[RPBE] PrPd2Al(101) slab (Pnma, no. 62) (remark: on (101), next to Pd and Pr): E_ads(dissociated H2S, adjacent fragments, RPBE) = -1.55 eV